Simulation summary

1. trigonal NiFe2Br6Cl2 [P-3]: r2SCAN+U+rVV10 magnetisation μ0M 0.29 T
2. monoclinic Ni2VO3(PO4) [Cm]: r2SCAN+U density-of-states mass of conduction electrons 8.3 m_e, NC (300 K) 6e+20 per cm³, energy offset of the next same-spin conduction band 0.02 eV, effective hole mass 2.9 m_e, hole density-of-states effective mass 4.4 m_e, effective density of states for holes at room temperature 2.3e+20 per cm³
3. CaTiIr2Al [I-4m2]: r2SCAN meta-GGA ε″ (interband, 0.5 eV) 45, ε″ (interband, 0.75 eV) 32, ε″ (interband, 1 eV) 27, ε″ (interband, 1.25 eV) 26, ε″ (interband, 1.5 eV) 16, ε″ (interband, 2 eV) 19
4. orthorhombic SmCoC2 [Amm2]: r2SCAN meta-GGA bulk modulus B0 174 GPa